Simulation summary

| Crystal | Symmetry | Functional | Formation energy from the elements [eV/atom] |
|---|---|---|---|
| K₃Mg₂F₇ | I4/mmm, #139 | r2SCAN | -3.50 |